- bare Cu(111), HfCl4 adsorbed on a full inhibitor layer of 1,2-ethanedithiol (bound by ethanedithiol → C2H5S2* + ½ H2; 6.1 per nm²), 1.48 nm² cell: transition-state theory on rev-vdW-DF2//r²SCAN+rVV10 (remark: not checked against measurements; with estimated vibrations) Arrhenius activation energy of molecular desorption (250 °C) 0.58 eV, log10 of the rate constant of molecular desorption in s⁻¹ (150 °C) 9.9, log10 of the rate constant of molecular desorption in s⁻¹ (250 °C) 11.2, log10 of the rate constant of molecular desorption in s⁻¹ (350 °C) 12.1
- bare tetragonal W₂N(001) (β-Mo₂N structure type), reaction Ru(EtCp)2 → C14H17Ru* + H* (by C-H scission, on the surface's metal atoms; Ru(EtCp)2 = bis(ethylcyclopentadienyl)ruthenium) at a full inhibitor layer of (dimethylamino)trimethylsilane (bound by SiMe3(NMe2) → SiC5H14N* + ½ H2; 2.0 per nm²), in-plane cell area 1.46 nm²: optB88-vdW//r²SCAN+rVV10 (remark: not checked against measurements; its electronic state is in doubt; the slab has a lower form; the top may be a constrained point on the way into the layer) transition-state energy (relative to the separated reactants) 0.59 eV, activation barrier (from the adsorbed state) 1.84 eV, shift of the transition-state energy by the inhibitor (inhibited less uninhibited surface, each at its best site) 4.00 eV
- amorphous Si3N4 with 4.3 NH2 and 4.3 NH per nm², reaction C4H11O3Si* + H2O → Si(nBu)(OH)3 + OH* at a full inhibitor layer of butyltrihydroxysilane (bound by Si(nBu)(OH)3 + NH2* → SiC4H11O3* + NH3; 3.4 per nm²), 1.16 nm² cell, gas at 10 Pa: transition-state theory on rev-vdW-DF2//r²SCAN+rVV10 (remark: r2SCAN+rVV10 missed its lab check on layers' densities and losses; its edge-sharing tetrahedra may be unusually reactive; one patch of a glass that a learned potential made; the slab has a lower form) Arrhenius activation energy of the reaction from the adsorbed state (250 °C) 1.69 eV, log10 of the rate constant of the reaction from the adsorbed state in s⁻¹ (250 °C) -4.5, log10 of the reverse rate constant in s⁻¹ (250 °C) 1.4, Arrhenius activation energy of desorption of the gaseous product (250 °C) 0.98 eV, log10 of the rate constant of desorption of the gaseous product in s⁻¹ (250 °C) 10.6, log10 of the reaction probability per collision (250 °C) -17.2
- (2×1)-reconstructed Si(100) with each dimer capped by one OH and one H (OH groups all on the same side of the row), reaction O-H* + Ru(dmbd)(CO)3 → O-Ru(CO)3(dmbd·H)* (Ru(dmbd)(CO)3 = tricarbonyl(2,3-dimethylbutadiene)ruthenium), in-plane cell area 1.18 nm²: optB88-vdW//r²SCAN+rVV10 (remark: r2SCAN+rVV10 missed its lab check on barriers; the saddle may be that of another motion) activation barrier (from the adsorbed state) 1.33 eV, transition-state energy (relative to the separated reactants) 0.48 eV
- bare W(110), reaction TaCl5 → TaCl4* + Cl* at a full inhibitor layer of aniline (bound by aniline → C6H6N* + ½ H2; 2.7 per nm²), 1.48 nm² cell: optB88-vdW//r²SCAN+rVV10 (remark: not checked against measurements; an unconfirmed saddle) transition-state energy (relative to the separated reactants) -1.10 eV, activation barrier (from the adsorbed state) 0.14 eV, shift of the transition-state energy by the inhibitor (inhibited less uninhibited surface, each at its best site) 2.73 eV
- bare TiN(100) surface, bis(cyclopentadienyl)nickel adsorbed, 1.16 nm² periodic slab, gas held at 10 Pa: transition-state theory on r²SCAN+rVV10 (remark: not checked against measurements; the adsorbed molecule has a nearly broken bond) log10 of the equilibrium fractional coverage by the intact molecule, ignoring reactions (250 °C) 0.0
- Ru(0001), with a quarter layer of O in hcp hollows (2×2), HfCl4 adsorbed on a full inhibitor layer of (dimethylamino)trimethylsilane (bound by SiMe3(NMe2) → SiC3H9* + C2H6N*; 1.1 per nm²), less one molecule per cell,, 1.76 nm² cell, gas at 10 Pa: transition-state theory on rev-vdW-DF2//r²SCAN+rVV10 (remark: not checked against measurements; with estimated vibrations) log10 of the equilibrium fractional coverage by the intact molecule, ignoring reactions (250 °C) 0.0
- Ge(100)-(2×1), with one H on each dimer atom, reaction Mo(CO)6 → Mo(CO)5* + CO, 1.28 nm² cell: optB88-vdW//r²SCAN+rVV10 (remark: r2SCAN+rVV10 missed its lab check on barriers) activation barrier (from the adsorbed state) 1.30 eV, transition-state energy (relative to the separated reactants) 0.76 eV
- amorphous Al₂O₃ with 7.2 OH/nm², reaction O-H* + SiHCl3 → O-SiCl3* + H2, in-plane cell area 1.11 nm²: ωB97M-V//r²SCAN+rVV10 (remark: r2SCAN+rVV10 missed its lab check on barriers; a higher saddle may lie on the way; one patch of a glass that a learned potential made; other bonds change too; the slab has a lower form) transition-state energy (relative to the separated reactants) -0.19 eV
- amorphous HfO₂ with 6.7 OH/nm², reaction Hf(NMe2)4 → HfC8H24N4(H)* (in which the surface's O-H bond parts, with what it took from the surface in brackets; Hf(NMe2)4 = tetrakis(dimethylamido)hafnium) at a full inhibitor layer of FC6H4NH2 (bound by FC6H4NH2 + OH* → C6H5NF* + H2O; 3.3 per nm²), 1.19 nm² periodic slab, gas held at 10 Pa: transition-state theory on r²SCAN+rVV10 (remark: not checked against measurements; one patch of a glass that a learned potential made; with estimated vibrations) log10 of the prefactor of the reaction from the adsorbed state in s⁻¹ (250 °C) 9.6, log10 of the rate constant of the reaction from the adsorbed state in s⁻¹ (250 °C) 6.5
- wurtzite-phase ZnO(0001) hydroxylated to a coverage of 5.6 bridge-bonded OH per nm², reaction [C6H6N]* + Hf(NMe2)4 → NMe2* + [C6H6N]Hf(NMe2)3 (Hf(NMe2)4 = tetrakis(dimethylamido)hafnium) at a full inhibitor layer of aniline (bound by aniline + OH* → C6H6N* + H2O; 4.9 per nm²), less one molecule per cell,, 1.44 nm² periodic slab, gas held at 10 Pa: transition-state theory on rev-vdW-DF2//r²SCAN+rVV10 (remark: not checked against measurements; a higher saddle may lie on the way; a surface atom is drawn up, over an unknown barrier; in the adsorbed product the ligand only bridges to the surface; no saddle was found; other bonds change too; the polar slab has an unscreened field; the products lie above the transition state; with estimated vibrations) log10 of the net rate per site in s⁻¹, ignoring competing reactions (150 °C) -30.1, log10 of the net rate per site in s⁻¹, ignoring competing reactions (250 °C) -23.9, log10 of the net rate per site in s⁻¹, ignoring competing reactions (350 °C) -20.0
- Mo(110)-(2×1)-O (0.5 ML, threefold hollow sites), reaction [C4H9S]* + HfCl4 → Cl* + [C4H9S]HfCl3* at a full inhibitor layer of butanethiol (bound by BuSH → C4H9S* + ½ H2; 5.0 per nm²), less one molecule per cell,, 1.82 nm² periodic slab, gas held at 10 Pa: transition-state theory on optB88-vdW//r²SCAN+rVV10 (remark: not checked against measurements; from a constrained structure, not a true saddle; the reference layer relaxed to a lower form; the top may be a constrained point on the way into the layer; with estimated vibrations) Arrhenius activation energy of the reaction from the adsorbed state (250 °C) 0.30 eV, log10 of the rate constant of the reaction from the adsorbed state in s⁻¹ (250 °C) 9.1, log10 of the reverse rate constant in s⁻¹ (250 °C) 1.9, log10 of the forward rate per site in s⁻¹, ignoring the reverse reaction (250 °C) 1.2
- amorphous SiO₂ with 4.1 OH/nm², reaction CCTBA → Co2(CO)5(C6H10)* + CO (CCTBA = dicobalt hexacarbonyl tert-butylacetylene) at a full inhibitor layer of (dimethylamino)trimethylsilane (bound by SiMe3(NMe2) + H* → SiC3H9* + C2H7N; 2.8 per nm²), in-plane cell area 1.45 nm²: HSE06-D3(BJ)//r²SCAN+rVV10 (remark: not checked against measurements; from a constrained structure, not a true saddle; its electronic state is in doubt; one patch of a glass that a learned potential made; the slab has a lower form) transition-state energy (relative to the separated reactants) 3.41 eV, activation barrier (from the adsorbed state) 4.08 eV, shift of the transition-state energy by the inhibitor (inhibited less uninhibited surface, each at its best site) 3.05 eV
- bare TaN(100), cubic phase, distorted, full inhibitor layer of pyridine (bound by pyridine → C5H4N* + ½ H2), 5.2 molecules per nm² in a 1.54 nm² surface cell: r²SCAN+rVV10 (remark: its electronic state is in doubt; r2SCAN+rVV10's magnetism here may be an artefact) work function 2.23 eV
- wurtzite CoO(0001) with 5.7 bridging OH per nm² (a model of native cobalt oxide), reaction Hf(NO3)4 → Hf(NO3)3* + NO3*, 1.40 nm² periodic slab, gas held at 10 Pa: transition-state theory on r²SCAN+rVV10 (remark: this method missed its lab check on sticking probabilities; a lower path may exist; includes a rearrangement of the surface; the adsorbed molecule has a nearly broken bond; the product can fall back, so it assumes a further step that takes 1 s) log10 of the net rate per site in s⁻¹, ignoring competing reactions (150 °C) 2.3, log10 of the net rate per site in s⁻¹, ignoring competing reactions (250 °C) 3.4, log10 of the net rate per site in s⁻¹, ignoring competing reactions (350 °C) 3.0, log10 of the net rate per site in s⁻¹, ignoring competing reactions (450 °C) 2.6
- bare NiSi(010), in the setting Pnma, whose b is the shortest axis, reaction Ru(dmbd)(CO)3 → C9H9O3Ru* + H* (by C-H scission; Ru(dmbd)(CO)3 = tricarbonyl(2,3-dimethylbutadiene)ruthenium), 1.13 nm² cell: RPBE//r²SCAN+rVV10 (remark: r2SCAN+rVV10 missed its lab check on barriers; a lower path may exist; a lower, reacted state exists; includes a rearrangement of the surface; the slab has a lower form) activation barrier (from the adsorbed state) 0.86 eV